Crystal  Symmetry  Case  Method  Remark  Substitution energy [eV]
romarchite (SnO)  -  In<sub>Sn</sub>, 1 out of 16  SevenNet-l3i5 (machine-learned potential)  doubtful: it includes the strain energy of another functional's geometry  0.2
TaC  P6<sub>3</sub>mc  N<sub>C</sub> (site 1 of 2), 1 out of 16  DFT (PBE)  doubtful  -1.5
TaMoS<sub>2</sub>Se<sub>2</sub>  P3m1  N<sub>S</sub> (next to 3 Ta), 1 out of 8  MACE-MPA-0 (machine-learned potential)  doubtful: it includes the strain energy of another functional's geometry  0.8
Zr<sub>4</sub>Al<sub>2</sub>CN  P-3m1  O<sub>C</sub>, 1 out of 4  optB88-vdW  doubtful: it includes the strain energy of another functional's geometry  -3.8